clean TiN (100) facet, MoCl5 adsorbed on a full inhibitor layer of pentanenitrile (bound by BuCN → C5H8N* + ½ H2; 2.8 per nm²), slab cell with a surface area of 1.78 nm²
functional: transition-state theory on rev-vdW-DF2//r2SCAN+rVV10
remark: not checked against measurements; with estimated vibrations
Arrhenius activation energy of molecular desorption (400 °C): 2.80 eV
log10 of the rate constant of molecular desorption in s⁻¹ (250 °C): -7.7
log10 of the rate constant of molecular desorption in s⁻¹ (400 °C): -1.7
log10 of the rate constant of molecular desorption in s⁻¹ (550 °C): 2.1